DFT results

formula; system; method; remark; result
dissociation step HI(a) → H(a) + I(a) on Ni2Si(100) (δ phase, Ni termination, b < a < c); -; rev-vdW-DF2; the saddle is mainly another motion than the bond's breaking; "I-H separation at the saddle point for the dissociating bond 1.66 Å; TS imaginary mode frequency with a frozen slab (absolute value) 35 cm^-1; transition-state net Bader charge of the adsorbate 0.10 e; ZPE correction to Ea,fwd -0.02 eV"
reaction hfac* + HI* → Hhfac* + I* on Ru(0001); Hhfac: hexafluoroacetylacetone (enol), hfac: hexafluoroacetylacetonate; rev-vdW-DF2; -; "I-H separation at the saddle point for the dissociating bond 1.70 Å; O···H distance in the TS geometry (bond making) 2.06 Å; TS imaginary mode frequency with a frozen slab (absolute value) 38 cm^-1; transition-state net Bader charge of the adsorbate -1.27 e; ZPE correction to Ea,fwd 0.00 eV"
the reaction HI* → H* + I* on Mo/N-terminated β-Mo2N(001); -; rev-vdW-DF2; -; "I-H separation at the saddle point for the dissociating bond 1.84 Å; TS imaginary mode frequency with a frozen slab (absolute value) 363 cm^-1; transition-state net Bader charge of the adsorbate -0.20 e; ZPE correction to Ea,fwd -0.05 eV"
reaction HI* + O* → OH* + I* on Ni/Si-terminated NiSi(010) (axes b < a < c); -; rev-vdW-DF2; -; "I-H separation at the saddle point for the dissociating bond 1.81 Å; H···O distance in the TS geometry (bond making) 1.46 Å; TS imaginary mode frequency with a frozen slab (absolute value) 680 cm^-1; transition-state net Bader charge of the adsorbate -1.42 e; ZPE correction to Ea,fwd -0.04 eV"